Relaxed structures from a DFT study of an O vacancy near the interface of Al2SiO5 on GaN(0001)

They can include metastable forms and reference structures, such as a clean host or a free molecule. Learned potentials proposed many of the starting structures, and made any amorphous part.

A periodic cell (Al60Ga150H8N150O151Si30), relaxed in HSE06:
549
Lattice="11.037 11.47 0 -11.92 11.47 0 0.5053 -0.5656 23.5528" pbc="T T T"
N -1.178 7.852 0.047
N -4.234 8.61 0.048
N 1.033 10.141 0.03
N -8.331 12.399 0.039
N 0.467 1.67 0.06
N 2.694 3.966 0.088
N -3.406 5.551 0.081
N 7.253 8.604 0.078
N -10.476 10.145 0.052
N -2.084 10.874 0.071
N 9.383 10.87 0.092
N 3.148 12.402 0.057
N 0.032 13.137 0.067
N 2.258 15.438 0.107
N -3.838 17.024 0.087
N -1.622 19.319 0.081
Ga -7.831 7.535 0.54
Ga 3.648 7.542 0.535
Ga -3.452 12.198 0.49
Ga 7.993 12.173 0.505
Ga 4.951 12.948 0.528
Ga -6.534 12.968 0.502
Ga -4.347 15.205 0.547
Ga -0.806 3.003 0.637
Ga 1.409 5.295 0.615
Ga -1.6 6.012 0.595
Ga -4.777 6.829 0.627
Ga 0.6 8.341 0.637
Ga -5.622 9.837 0.564
Ga 5.861 9.83 0.613
Ga -8.653 10.56 0.6
Ga 2.841 10.561 0.608
Ga 7.129 15.198 0.555
Ga -7.414 15.985 0.589
Ga 4.076 15.98 0.588
Ga 0.986 16.774 0.647
Ga -2.041 17.481 0.627
Ga -5.216 18.297 0.637
Ga -2.528 9.081 0.711
Ga -11.811 11.386 0.721
Ga -0.312 11.374 0.705
Ga -9.678 13.666 0.692
Ga 1.806 13.666 0.705
Ga -1.233 14.474 0.65
Ga 0.158 19.809 0.668
Ga -2.97 20.552 0.745
N -3.879 3.74 2.522
N -7.856 7.563 2.537
N 3.619 7.558 2.537
N -5.626 9.883 2.529
N -3.444 12.159 2.475
N 8.032 12.153 2.497
N -6.52 12.917 2.482
N 4.957 12.916 2.508
N -4.319 15.209 2.517
N -0.791 2.98 2.587
N 1.425 5.295 2.571
N -1.65 6.042 2.559
N -4.751 6.812 2.583
N 0.569 8.334 2.575
N -2.525 9.1 2.63
N 5.854 9.871 2.57
N -8.715 10.62 2.561
N 2.766 10.618 2.569
N -11.821 11.381 2.639
N -0.337 11.376 2.626
N -9.627 13.664 2.616
N 1.853 13.664 2.627
N -1.229 14.45 2.596
N -7.409 15.966 2.557
N 4.074 15.969 2.559
N 0.99 16.768 2.595
N -2.09 17.51 2.582
N -5.193 18.276 2.594
N 0.128 19.806 2.6
N -2.964 20.568 2.658
Ga 0.527 1.704 3.248
Ga -2.567 2.464 3.174
Ga 2.749 3.999 3.192
Ga -0.337 4.767 3.205
Ga -3.428 5.526 3.177
Ga -6.527 6.29 3.172
Ga 4.947 6.287 3.174
Ga 1.886 7.06 3.225
Ga -1.197 7.816 3.22
Ga -4.315 8.595 3.2
Ga 7.165 8.587 3.222
Ga -7.392 9.341 3.178
Ga 4.082 9.334 3.189
Ga -10.47 10.12 3.24
Ga 1.01 10.113 3.233
Ga -2.121 10.897 3.215
Ga 9.354 10.9 3.234
Ga -5.199 11.658 3.167
Ga 6.278 11.655 3.185
Ga -8.273 12.398 3.197
Ga 3.205 12.395 3.209
Ga 0.088 13.168 3.249
Ga -3.008 13.937 3.173
Ga -6.084 14.699 3.164
Ga 5.395 14.699 3.173
Ga 2.314 15.469 3.2
Ga -0.773 16.236 3.219
Ga -3.871 16.993 3.187
Ga 1.451 18.536 3.24
Ga -1.637 19.286 3.242
N -2.552 2.463 5.133
N -3.427 5.525 5.137
N -6.528 6.292 5.133
N 4.949 6.288 5.134
N -7.402 9.353 5.143
N -5.196 11.653 5.13
N 6.282 11.652 5.146
N -2.994 13.933 5.13
N -6.083 14.701 5.124
N 5.395 14.702 5.131
N -3.868 16.992 5.145
N 0.54 1.696 5.195
N 2.744 3.989 5.152
N -0.333 4.758 5.154
N 1.87 7.06 5.173
N -1.206 7.828 5.169
N -4.317 8.595 5.154
N 7.163 8.589 5.172
N 4.073 9.347 5.153
N -10.486 10.123 5.188
N 0.99 10.119 5.182
N -2.111 10.891 5.163
N 9.369 10.891 5.18
N -8.285 12.403 5.157
N 3.191 12.4 5.166
N 0.098 13.164 5.195
N 2.306 15.46 5.159
N -0.773 16.229 5.165
N 1.433 18.535 5.185
N -1.645 19.298 5.187
Ga 0.099 -0.088 5.832
Ga 2.312 2.21 5.808
Ga -0.79 2.978 5.785
Ga -3.877 3.738 5.765
Ga 4.511 4.508 5.77
Ga 1.432 5.27 5.789
Ga -1.658 6.037 5.769
Ga -4.765 6.8 5.761
Ga 6.71 6.795 5.769
Ga -7.829 7.57 5.796
Ga 3.643 7.563 5.794
Ga 0.558 8.339 5.82
Ga -2.549 9.099 5.786
Ga 8.931 9.099 5.8
Ga -5.645 9.868 5.785
Ga 5.832 9.864 5.79
Ga -8.718 10.62 5.818
Ga 2.756 10.617 5.819
Ga -0.344 11.378 5.824
Ga -3.434 12.159 5.789
Ga 8.045 12.161 5.797
Ga -6.524 12.926 5.776
Ga 4.953 12.926 5.781
Ga 1.871 13.679 5.81
Ga -1.231 14.447 5.785
Ga -4.32 15.206 5.766
Ga 4.073 15.982 5.771
Ga 0.994 16.743 5.794
Ga -2.099 17.506 5.78
Ga 0.12 19.814 5.83
N -0.783 2.976 7.737
N -3.877 3.733 7.72
N 4.502 4.509 7.725
N 1.434 5.272 7.739
N -1.648 6.037 7.714
N -4.772 6.797 7.714
N 6.703 6.793 7.72
N -7.831 7.567 7.742
N 3.642 7.557 7.74
N -2.547 9.094 7.742
N -5.653 9.87 7.741
N 5.825 9.868 7.745
N -3.423 12.158 7.74
N 8.055 12.159 7.747
N -6.536 12.933 7.725
N 4.939 12.933 7.729
N -1.225 14.448 7.736
N -4.319 15.203 7.721
N 4.062 15.983 7.724
N 0.994 16.747 7.742
N -2.089 17.51 7.724
N 0.088 -0.094 7.798
N 2.304 2.204 7.779
N 0.567 8.354 7.774
N 8.933 9.094 7.753
N -8.73 10.618 7.785
N 2.745 10.614 7.784
N -0.354 11.374 7.789
N 1.862 13.675 7.779
N 0.128 19.831 7.784
Ga -3.427 5.533 8.303
Ga -5.203 11.667 8.341
Ga 6.274 11.667 8.341
Ga -3.868 17.003 8.308
Ga 0.523 1.698 8.392
Ga -2.543 2.474 8.374
Ga 2.75 4.004 8.389
Ga -0.328 4.759 8.352
Ga -6.532 6.282 8.394
Ga 4.944 6.279 8.398
Ga 1.887 7.054 8.385
Ga -1.205 7.822 8.355
Ga -4.324 8.58 8.352
Ga 7.155 8.577 8.353
Ga -7.409 9.331 8.426
Ga 4.067 9.322 8.416
Ga -2.13 10.867 8.416
Ga 9.348 10.869 8.425
Ga -8.278 12.395 8.405
Ga 3.198 12.392 8.403
Ga 0.08 13.166 8.386
Ga -2.985 13.944 8.37
Ga -6.097 14.718 8.36
Ga 5.381 14.719 8.359
Ga 2.312 15.476 8.385
Ga -0.767 16.23 8.353
Ga 1.45 18.53 8.385
Ga -1.643 19.296 8.365
Ga -10.487 10.141 8.472
Ga 0.987 10.134 8.463
N -3.407 5.544 10.23
N -3.846 17.018 10.235
N -2.532 2.49 10.336
N -0.316 4.751 10.303
N 1.89 7.047 10.32
N -1.173 7.808 10.293
N -4.338 8.567 10.292
N 7.14 8.563 10.29
N -5.209 11.697 10.267
N 6.265 11.698 10.265
N -2.972 13.962 10.333
N -6.104 14.737 10.309
N 5.371 14.735 10.306
N -0.753 16.227 10.305
N 1.456 18.525 10.317
N -1.609 19.286 10.305
N 0.502 1.693 10.359
N 2.735 4.004 10.361
N -6.54 6.258 10.353
N 4.939 6.256 10.359
N -7.413 9.303 10.383
N 4.065 9.289 10.367
N -2.171 10.858 10.396
N 9.303 10.859 10.406
N -8.278 12.391 10.374
N 3.194 12.385 10.375
N 0.059 13.163 10.351
N 2.298 15.475 10.353
N -10.501 10.177 10.488
N 0.971 10.165 10.479
Ga -1.651 6.036 10.847
Ga -2.089 17.512 10.849
Ga 2.287 2.202 10.883
Ga -3.884 3.792 10.853
Ga -4.76 6.776 10.88
Ga 6.718 6.777 10.887
Ga 0.578 8.317 10.939
Ga -5.634 9.883 10.889
Ga 5.84 9.878 10.871
Ga -6.514 12.939 10.934
Ga 4.959 12.938 10.934
Ga 1.842 13.676 10.875
Ga -4.321 15.266 10.854
Ga 0.992 16.772 10.949
Ga 0.146 19.796 10.942
Ga -0.781 3.005 10.976
Ga 4.495 4.506 11.037
Ga 1.422 5.295 10.96
Ga -2.57 9.017 10.989
Ga 8.903 9.019 10.997
Ga -0.437 11.408 11.037
Ga 11.037 11.408 11.047
Ga -3.48 12.186 10.954
Ga 7.991 12.186 10.965
Ga -1.22 14.478 10.97
Ga 4.056 15.976 11.036
Ga -7.839 7.521 11.103
Ga 3.633 7.515 11.107
Ga -8.665 10.603 11.113
Ga 2.81 10.587 11.086
H -2.454 8.657 12.474
H -2.935 20.114 12.481
O -5.481 10.325 12.606
O 6.005 10.314 12.585
O 2.241 2.076 12.749
O -3.92 3.831 12.702
O -1.694 5.67 12.692
O -4.634 6.41 12.668
O 1.778 13.577 12.735
O -4.34 15.306 12.704
O -2.125 17.149 12.697
O -5.07 17.887 12.679
O 0.558 19.674 12.749
O 0.948 8.159 12.756
O -3.576 12.553 12.826
O 7.888 12.566 12.834
O -6.457 13.298 12.798
O 5.002 13.296 12.794
O 0.744 16.938 12.85
O -0.409 0.385 12.899
O -0.375 3.156 12.884
O 4.154 4.165 12.913
O 1.157 5.443 12.863
O 3.545 7.051 12.884
O 3.273 10.413 12.854
O -8.188 10.54 12.889
O -0.84 11.854 12.891
O -0.82 14.639 12.878
O 3.707 15.634 12.909
O 3.133 18.55 12.883
Al -4.799 13.738 13.412
Al 6.654 13.738 13.425
Al 0.613 1.773 13.509
Al -0.366 4.825 13.503
Al -3.291 5.427 13.497
Al 0.166 13.257 13.505
Al -0.775 16.314 13.478
Al -3.721 16.915 13.503
Al -8.048 13.722 13.59
Al 3.408 13.718 13.591
Al 2.124 6.65 13.774
Al 1.713 18.14 13.775
Al -2.418 11.65 13.874
Al 9.051 11.685 13.896
O -3.336 10.085 13.994
O 8.137 10.116 14.003
Si -5.02 10.068 14.086
Si 6.454 10.086 14.071
Si 0.536 8.804 14.18
Si 0.128 20.304 14.175
Al -5.131 7.033 14.271
Al 6.364 7.064 14.279
Si 2.838 10.792 14.336
Si 4.272 4.783 14.439
O 1.303 10.199 14.42
Si -8.605 10.838 14.398
Si 3.823 16.234 14.439
O -1.415 20.373 14.42
O -0.997 8.857 14.471
O -10.122 10.207 14.466
O -3.358 7.022 14.615
O -5.522 8.641 14.623
O 5.956 8.667 14.631
O 2.991 12.355 14.6
O -3.784 18.535 14.614
O -8.438 12.41 14.7
O 5.536 5.638 14.834
Al -2.656 8.622 14.842
Al 8.853 8.661 14.829
O 5.113 17.06 14.828
O -2.693 4.473 14.855
O -3.176 15.986 14.894
O 2.917 5.477 15.097
O 1.149 7.532 15.081
O 6.008 11.217 15.1
O -4.765 13.869 15.087
O 6.649 13.892 15.099
O -7.795 14.732 15.123
O 3.616 14.724 15.126
O 2.509 16.997 15.097
O 0.714 19.013 15.065
O 0.782 1.68 15.173
O -5.426 11.173 15.156
O 0.332 13.196 15.181
O -0.294 5.247 15.29
O -0.722 16.73 15.252
O -2.186 12.204 15.458
O 9.229 12.263 15.478
O -7.909 10.303 15.843
O 3.524 10.276 15.789
Si -1.732 4.755 16.045
Si -2.142 16.246 16.027
Al 0.111 6.745 16.443
O -2.859 9.239 16.407
O 8.7 9.293 16.398
Al -0.331 18.24 16.425
Al 0.604 12.274 16.549
Al 1.106 0.919 16.623
Al -6.274 11.06 16.649
Al 5.113 11.126 16.556
Si -5.198 13.92 16.581
Si 6.198 13.903 16.591
Al -8.154 13.795 16.678
Al 3.134 13.897 16.749
O -6.538 12.962 16.837
O 4.818 12.997 16.81
O -1.8 14.852 16.834
O -1.446 3.373 16.899
Al 2.653 4.926 16.908
O 0.746 10.559 16.865
O -10.673 10.655 16.913
O 1.599 3.503 16.983
O -1.802 6.099 16.981
Al -2.411 12.807 17.005
Al 8.994 12.83 17.039
O 1.349 14.98 16.952
Al 2.348 16.535 16.966
O -2.194 17.599 16.962
O 6.15 15.347 17.249
O -5.362 15.366 17.213
Al 2.632 10.618 17.345
O 2.228 12.436 17.272
O -9.175 12.495 17.321
O -0.728 19.665 17.349
O 1.497 6.183 17.431
O -0.313 8.13 17.412
Al -8.806 10.664 17.395
O 1.025 17.663 17.419
O -4.1 13.119 17.546
O 7.265 13.035 17.552
O 3.949 3.869 17.691
O 6.567 10.133 17.689
Al -0.199 14.709 17.67
O 3.446 18.086 17.704
Al 0.124 3.238 17.782
O -4.779 6.771 17.75
O 3.958 6.777 17.764
O 6.742 6.811 17.826
Si -3.326 9.692 17.825
Si 8.175 9.712 17.806
O -4.937 10.13 17.764
O 3.557 15.365 17.753
O -0.196 1.396 17.908
O -0.621 12.853 17.863
Si 0.387 9.412 17.976
Si -0.032 20.929 17.956
O 4.208 10.769 18.125
Al -3.064 6.717 18.247
O -9.444 9.072 18.189
O 2.016 9.056 18.192
O -7.248 10.803 18.209
O -2.548 11.182 18.224
O 8.886 11.217 18.274
Al -3.447 18.22 18.256
Si -6.165 6.89 18.54
Al 2.43 7.326 18.471
Al 1.969 18.808 18.455
Si 5.355 6.954 18.61
Al 5.104 15.535 18.619
Al -6.416 15.57 18.582
O -3.037 8.435 18.808
O 8.502 8.469 18.793
Al 5.48 10.09 19.093
O -0.586 15.557 19.131
O -0.232 4.083 19.247
Al -6.029 10.059 19.223
O -0.244 10.189 19.204
O -0.691 21.668 19.194
O -2.702 5.295 19.306
O -6.507 8.302 19.284
Al -1.172 11.615 19.256
Al 10.297 11.621 19.267
O -3.045 16.794 19.281
O 5.089 8.387 19.428
Al 7.013 13.101 19.427
Al -4.391 13.225 19.404
O -2.386 2.505 19.458
O -2.756 14.029 19.486
O 5.349 5.59 19.573
O 5.706 14.24 19.649
O -5.743 14.309 19.628
O 4.927 17.046 19.563
Si -1.805 4.054 19.713
Si -2.124 15.564 19.662
O 6.352 11.419 20.043
O -4.835 11.565 19.97
O 2.102 7.016 20.102
O 1.642 18.433 20.059
O -0.797 0.898 20.912
O -1.236 12.377 20.897
O -6.12 10.019 21.08
O 1.409 2.586 21.306
O -1.438 3.768 21.329
O 2.357 4.749 21.297
O -2.057 7.399 21.288
O 3.079 9.234 21.345
O -3.445 9.867 21.342
O -10.176 11.106 21.311
O 1.283 11.105 21.298
O 7.171 13.356 21.324
O -4.269 13.457 21.343
O 0.972 14.046 21.333
O -1.761 15.296 21.289
O 1.898 16.195 21.329
O -2.497 18.792 21.314
O 0.203 5.987 21.42
O -5.113 7.48 21.354
O 6.43 7.454 21.369
O -8.54 9.055 21.376
O 7.99 9.864 21.357
O 4.145 14.031 21.447
O -7.318 14.089 21.42
Al 0.419 4.23 21.542
Al -5.81 5.861 21.52
Al 5.685 5.879 21.543
Si 2.506 6.364 21.508
O 4.106 6.759 21.525
Al -6.865 8.433 21.54
Al 4.748 8.543 21.531
O 0.359 8.606 21.451
Si -4.727 10.812 21.479
Al -2.484 13.629 21.52
Si -5.691 14.411 21.521
Si 5.772 14.356 21.528
O -5.225 15.946 21.51
O 6.218 15.903 21.5
O -0.119 17.506 21.497
Si 1.975 17.825 21.508
O 3.613 18.151 21.519
O -0.187 20.123 21.468
Al -2.092 2.084 21.551
Si 6.524 10.546 21.557
Al 0.038 15.707 21.615
Al -3.546 8.152 21.703
Al 7.967 8.151 21.732
Al 0.83 1.003 21.76
Al 3.043 3.218 21.796
Si -0.572 7.324 21.837
Si -9.946 9.604 21.831
Si 1.603 9.616 21.804
Al 0.384 12.467 21.765
Al 2.606 14.67 21.818
Si -1.019 18.795 21.881
H -2.939 4.982 22.616
H -1.579 10.231 22.607
H 9.881 10.229 22.627
H -7.876 11.836 22.574
H 3.609 11.848 22.592
H -3.372 16.477 22.621
N -4.739 11.134 23.254
N 6.714 11.084 23.328
N -2.032 1.911 23.442
N 2.326 6.522 23.354
N -2.451 13.408 23.421
N 5.876 14.143 23.429
N -5.607 14.163 23.423
N 1.883 17.997 23.385
N 0.206 4.168 23.499
N -5.996 5.712 23.539
N 5.48 5.712 23.547
N -6.841 8.741 23.503
N 4.65 8.74 23.528
N -0.221 15.646 23.539
